r2SCAN meta-GGA run on ScAg16Y15Se32 (010) surface (space group P1) finished: E_surf = 0.53 J/m²
r2SCAN meta-GGA run on ZnHf2 (110) surface (space group I4/mmm) finished: E_surf = 2.02 J/m²
r2SCAN+rVV10 run on Ga2Zr5C3 (01-15) surface (space group R-3m) finished: E_surf = 2.20 J/m²
r2SCAN meta-GGA run on ZrSr7Si6O21 (3-2-12) surface (space group R-3) finished: E_surf = 1.07 J/m²